## Y$_{3}$AsSe$_{3}$ (No. 221), (110) slab
r²SCAN+rVV10 results
ionization energy: 4.53 eV

## GaAlGeO$_{5}$ (No. 14), (102) slab
r2SCAN results
ionization energy: 7.26 eV

## HfAl4C4 (P-3m1), (0001) surface
r2SCAN results
ionization energy: 4.08 eV

## ScSbO$_{3}$ (No. 163), (0001) slab
r2SCAN results
ionization energy: 5.59 eV

## Zn$_{23}$SiS$_{24}$ (No. 8), (010) slab
r2SCAN results
ionization energy: 4.60 eV

## Lu$_{2}$Si$_{2}$O$_{7}$ (lutetium pyrosilicate) (No. 227), (110) slab
r2SCAN results
ionization energy: 5.76 eV

## KLiSc2Te4 (Cmcm), (130) surface
r²SCAN+rVV10 results
ionization energy: 4.80 eV

## CsBiTe2 (P63/mmc), (10-13) surface
r²SCAN+rVV10 results
ionization energy: 4.20 eV

## YWN$_{3}$ (No. 15), (110) slab
r2SCAN results
ionization energy: 5.40 eV

## NdP$_{2}$ (No. 14), (101) slab
r2SCAN results
remark: 4f levels left out
ionization energy: 4.34 eV

## Ga2BAs3 (Cc), (010) surface
r2SCAN results
ionization energy: 5.13 eV

## Cu$_{5}$Nb$_{4}$O$_{12}$ (No. 12), (110) slab
r2SCAN results
ionization energy: 4.05 eV